the study of a defect (r2SCAN, against HSE06's band edges) predicts that N on the O site in SrSiO3 (Pm-3m, no. 221) has a defect's formation energy in mid-gap, under the growth that favours it of 2.21 eV.
r2SCAN+rVV10 predicts that Tl2TiTeO6 (R3, no. 146) has a density of 6.81 g/cm³, an energy above competing phases of -12 meV/atom and a cohesive energy of 4.68 eV/atom.
r2SCAN gives Sc4N2S3 (C2/m) a shear modulus of 58 GPa and a Young's modulus of 145 GPa.
HSEsol predicts that Ca7Ag16PdTe16 (C2/m) has a volume of 26.2 Å³/atom.
the study of doping limits (r2SCAN, against HSE06's band edges) gives rhombohedral BaTiO3 a n-type doping limit below the conduction-band bottom of -0.58 eV, a p-type doping limit above the valence-band top of 1.05 eV and a lower doping limit of -0.58 eV.
r2SCAN predicts that Ca4RhZr3V8O32 (I-42m, no. 121) (remark: the magnetic order is undecided) has a net magnetic moment of 0.10 μB/atom.
r2SCAN predicts that the (012) surface of ordered TiGe0.5Si0.5 (P2_1/m, no. 11) has a surface energy of 1.37 J/m2.
r2SCAN+rVV10 gives Rb3Pt2Hg7 (I4/mmm, no. 139) a calculated band gap of 0.00 eV.